Compound & Space group & System & Functional & Remark & Result \\
\hline
amorphous oxide with a metal composition of In:Ga:Zn = 4:1:1 & - & O atom (neighbours Zn at 1.96 Å (which has 4 O), Zn at 2.10 Å (5 O), In at 2.12 Å (4 O), In at 2.22 Å (6 O); 3.19 Å from the defect) at an O vacancy (charge +1; the missing O was bonded to 3 In and 1 Zn; nearest metals In at 2.0 Å, In at 2.3 Å, Zn at 2.4 Å, In at 2.4 Å and Zn at 3.2 Å) & LAK on r²SCAN geometries & a learned potential made the glass; it may ionize in a larger cell; this form is never the stable one in HSE06 & s-orbital spin population in the atom's PAW sphere 0.005 electrons; p contribution to the atom's net spin in its projector augmented-wave (PAW) sphere 0.043 electrons \\
reduced-density amorphous InGaZnO₄ (ρ = 5.24 g cm⁻³) & - & Zn atom (bonded to 4 O at 1.93 to 2.07 Å), melt-quench model no. 3, without defects & HSE06 on r²SCAN geometries & such values missed their lab check; a learned potential made the glass & ⁶⁷Zn NMR quadrupolar coupling parameter C_Q 20.0 MHz \\
reactant complex of the gas-phase oxidative addition Ir(MeCp) + SiH2Cl2 → Ir(SiH2Cl)(MeCp)Cl & - & S = 1 & ωB97M-V//ωB97X-D3(BJ) & not checked against measurements; strong spin-orbit coupling is left out & enthalpy change from the free reactants at 298 K -15.2 kJ/mol \\
gaseous SiEtF & - & name: ethylfluorosilicon & binary-encounter-Bethe (BEB) theory on Hartree-Fock orbitals with an ωB97M-V threshold & not checked against measurements & electron-impact TICS at 70 eV 9.47 Å²; electron-impact TICS at 100 eV 9.23 Å²; electron-impact TICS at 200 eV 7.37 Å²; electron-impact TICS at 500 eV 4.36 Å²; electron-impact TICS at 1000 eV 2.66 Å² \\
hydroxylated monoclinic HfO2(001), with 7.6 bridging OH per nm² & - & reaction O-H* + AlMe3 → O-AlMe2* + CH4 (first ligand exchange), in-plane supercell area of 1.06 nm² & r²SCAN+rVV10 & - & Al–O interatomic distance for the new bond in the product structure 1.83 Å \\
gaseous AlH2F & - & name: fluorodihydridoaluminium & PBE0-D3(BJ)//ωB97X-D3(BJ) & not checked against measurements & adiabatic EA 0.46 eV; vertical photodetachment energy of the anion 1.23 eV \\
non-crystalline Ga-Zn oxide of metal composition Ga:Zn = 1:2 & - & Ga atom (bonded to 4 O; 3.84 Å from the defect) at interstitial H (charge +1; as a hydroxyl; nearest metals Ga at 2.4 Å, Zn at 2.5 Å, Zn at 2.5 Å, Zn at 2.6 Å and Zn at 2.8 Å) & r²SCAN & not checked against measurements; a learned potential made the glass; includes a lasting rearrangement of the glass; without the cell's charged background, about 0.2 eV higher per unit of positive charge; with the core hole its sign may differ & Ga 1s XPS binding energy shift (initial-state approximation) referenced to the mean of all Ga sites in the defect-free film -0.28 eV; Ga 1s binding energy shift without final-state effects, relative to the same atom in the absence of the defect 0.07 eV \\
beta-gallium oxide & - & complex of substitutional N on the O site and an O vacancy, charge -1, on the O site with 3 Ga at 1.84 to 1.94 Å and the O site with 4 Ga at 1.87 to 2.07 Å, atom: Ga with 4 O at 1.92 to 2.12 Å and 1 N at 1.94 Å, 1.9 Å from the defect & HSE06 ΔSCF on r²SCAN geometries & such values missed their lab check, which had only other elements & Ga 2p XPS chemical shift vs. the equivalent site in the defect-free crystal -0.50 eV; Ga 2p core-level shift with respect to the site-averaged pristine bulk value -0.55 eV \\
gas-phase dissociative ionization e⁻ + GeMe(CF3) → Ge(CF3)⁺ (rearranged) + CH3 + 2 e⁻ & - & - & B2GP-PLYP-D3(BJ)//ωB97X-D3(BJ) & not checked against measurements & thermodynamic threshold energy at 0 K 10.01 eV \\
Ru(0001) with 4.0×10¹⁴ Cl/cm² on its terrace & - & etch step *RuO2 + *Cl → RuO2Cl(g) (the Ru is an adatom, and takes Cl from the terrace), surface area of 1.01 nm² per cell & RPBE//r²SCAN+rVV10 & not checked against measurements; a higher saddle may lie on the way & activation energy 0.43 eV; backward barrier from the adsorbed product state 0.17 eV \\
amorphous Al₂O₃ surface with an OH density of 7.2 nm⁻² & - & reaction O-H* + ZnEt2 → O-ZnEt* + C2H6 (ZnEt2 = diethylzinc), supercell area 1.11 nm², p_gas = 10 Pa & transition-state theory on r²SCAN+rVV10 & this method missed its lab check on sticking probabilities; one patch of a glass that a learned potential made; the slab has a lower form & log10 of the net turnover frequency in s⁻¹ at 150 °C, neglecting competing reactions 4.4; log10 of the net turnover frequency in s⁻¹ at 250 °C, neglecting competing reactions 4.3; log10 of the net turnover frequency in s⁻¹ at 350 °C, neglecting competing reactions 4.1; log10 of the net turnover frequency in s⁻¹ at 450 °C, neglecting competing reactions 3.8 \\
perovskite modification of SrSnO₃ & - & +1% biaxial strain in the (001) film plane, Pnma symmetry, pseudocubic axes a ≤ b, one domain, cell shape and volume fixed, 0 K & r²SCAN+rVV10 with PBEsol's Born charges and ε∞ & not checked against measurements & large-signal out-of-plane permittivity over ±1 MV/cm 16.1; out-of-plane induced polarization at 1 MV/cm 1.33 μC/cm²; out-of-plane Wst at 1 MV/cm 0.68 J/cm³ \\
product complex of the gas-phase reaction WF6 + Si(OH)2(OSiH3)2 → W(OSi(OH)(OSiH3)2)F5 + HF & - & singlet; second reactant: a molecular model of a geminal silanol; surface modeled: silica & PBE0-D3(BJ)//ωB97X-D3(BJ) & not checked against measurements & enthalpy change from the free reactants at 298 K -50.8 kJ/mol \\
Ag_2 cluster adsorbed on a freestanding MoS₂ monolayer with a top-side S vacancy concentration of 1/16 & - & lowest-lying isomer found, unreacted with the support & HSE06+D3(BJ)//r²SCAN+rVV10 & the same calculation in r2SCAN+rVV10 missed its lab check; each separated part has a vacancy of its own; a much lower form may have been missed; the flat form isn't level & binding energy per atom relative to isolated adatoms (positive = bound) -0.85 eV; energy to remove one atom from the cluster as an isolated adatom -1.69 eV \\
aqueous ligand substitution [TaO(OH)₃(H₂O)₂] + C₃H₇NO₂ → [Ta(C₃H₇NO₂)(OH)₅] + H₂O & - & ligand, in any protonation state: β-alaninate & PBE0-D3(BJ)/SMD//B3LYP-D4 with no outer waters & not checked against measurements, and ωB97M-V/SMD's mean absolute error on binding constants is 8.1 log units & log K value for the reaction at 25 °C 4.2 \\
surface reaction SiH₂Cl₂(ad) → SiHCl₂(ad) + H(ad) on the Si termination of C54-TiSi₂(111) in the presence of 10.3 preadsorbed Cl atoms per nm² & - & in-plane cell area 1.36 nm² & optB88-vdW//rev-vdW-DF2 & the same calculation in rev-vdW-DF2 missed its lab check on clean surfaces' barriers; the layer has a lower arrangement that the search missed; the surface itself rearranges; counts from the reactant's rearranged layer; the top may be too high, as its layer is in a higher form than the reactant's; may include a further rebuilding of the surface & saddle-point energy with respect to the gaseous reactant 1.18 eV \\
clean (100)-oriented TiN surface & - & Cl atom (bonded to Ti of the surface) of reacted SiMe3Cl (split into C3H9Si (on N and Ti) and Cl (on Ti)), areal coverage of 0.86 per square nanometer & RPBE ΔSCF on r²SCAN+rVV10 geometries & its lab check passed, but had no case like this; other products may be lower & binding energy Eb of the chlorine 2p3/2 level with respect to the Fermi energy after calibration to one experimental line 198.19 eV \\
reaction Zn(SH)₂(g) + e⁻ → Zn(SH)⁺(g) + SH(g) + 2e⁻ & - & - & ωB97M-V//ωB97X-D3(BJ) & not checked against measurements & thermodynamic threshold energy at 0 K 11.71 eV \\
the gas-phase silylation TiCl4 + SiHCl3 → Ti(SiCl3)Cl3 + HCl & - & - & PW6B95-D3(BJ)//ωB97X-D3(BJ) & not checked against measurements & activation enthalpy ΔH‡ at 298 K for the singlet pathway from isolated reactants 190.9 kJ/mol \\
butanal adsorbed on amorphous SiO2 with 4.1 Si-CH3 per nm² & - & coverage 0.69 per nm², intact & HSE06-D3//r²SCAN+rVV10 & not checked against measurements; one small patch, and a learned potential made the glass; at best metastable, as a reacted form is lower in r2SCAN+rVV10 & adsorption energy E_ads (negative = exothermic) -0.64 eV \\
first intermediate in the aqueous cleavage of the Zr-O bond of Zr(OH)3-OSi(OH)3 (a cluster model of a silicate of Zr) by HCl & - & 3 further explicit waters, etchant at 1 mol/L, its parts already together, a path on which the metal first binds the new group; at this point: with the bond whole and a new group other than water on the metal & ωB97M-V/SMD//B3LYP-D4 & - & Wiberg bond order (WBO) of the zirconium–oxygen bond to the leaving group 0.72; partial charge on the central Zr from IAO population analysis 1.62 e; IAO-derived partial atomic charge on the O being displaced -0.95 e; Wiberg bond index of the newly formed Zr–Cl bond 0.58 \\
gaseous YCl2(NHMe) & - & name: dichloro(methylamido)yttrium & ωB97M-V//ωB97X-D3(BJ) & - & proportion of Y 5s character in the extra electron's orbital in the optimised anion structure 45 %; proportion of Y 4d character in the extra electron's orbital in the optimised anion structure 26 %; share of the attached electron's orbital in the relaxed anion not accounted for by the isolated atoms' occupied shells 25 %; root-mean-square (RMS) radius of the orbital occupied by the extra electron in the geometry-optimized anion 2.4 Å \\
vulcanite CuTe & Pmmn & r2SCAN structure, axes a < b < c & HSE06 & without dispersion, so weakly bound layers or chains may lie too far apart; the lattice has imaginary phonons at 295 K in one or more functionals & ρ₀λ product along a (constant mean free path approximation) 9.14 ×10⁻¹⁶ Ω m²; b-axis ρ₀λ figure of merit in the constant-mean-free-path approximation 13.5 ×10⁻¹⁶ Ω m²; ρλ along the c axis at constant λ 917 ×10⁻¹⁶ Ω m²; ratio λ/⟨σ⟩ of mean free path to direction-averaged conductivity (constant λ) 16.3 ×10⁻¹⁶ Ω m² \\
gaseous GeH3CH2CH3 & - & - & ωB97X-D3(BJ) & - & electric dipole magnitude 0.81 D \\